First-principles data

DFT (PBEsol) run on single Ni atom adsorbed at the B step edge (triangular microfacet) of Al(111) (remark: the same calculation in r2SCAN+rVV10 missed its lab check on metal adatoms; the adatom is metastable, as it's lower once it enters or rearranges the surface) finished: adsorption energy at the step foot, relative to the free atom (negative = bound) = -5.788 eV
DFT (PBEsol) run on single Ta atom adsorbed at the B step edge (triangular microfacet) of Os(0001) (remark: the same calculation in r2SCAN+rVV10 missed its lab check on metal adatoms) finished: adsorption energy at the step foot, relative to the free atom (negative = bound) = -9.394 eV
r²SCAN+rVV10 run on In adatom at a close-packed Cu(100) step (remark: this method missed its lab check on metal adatoms) finished: adsorption energy at the step foot, relative to the free atom (negative = bound) = -3.471 eV
RPBE run on single Zn atom adsorbed at the B step edge (triangular microfacet) of Ag(111) (remark: the same calculation in r2SCAN+rVV10 missed its lab check on metal adatoms) finished: adsorption energy at the step foot, relative to the free atom (negative = bound) = -0.771 eV
DFT (PBEsol) run on a single Pd adatom at a B step (with a triangular microfacet) of Au(111) (remark: the same calculation in r2SCAN+rVV10 missed its lab check on metal adatoms) finished: adsorption energy at the step foot, relative to the free atom (negative = bound) = -3.902 eV
DFT (PBEsol) run on single Zn atom adsorbed at the B step edge (triangular microfacet) of Pd(111) (remark: the same calculation in r2SCAN+rVV10 missed its lab check on metal adatoms; the program warned about an electronic state) finished: adsorption energy at the step foot, relative to the free atom (negative = bound) = -2.855 eV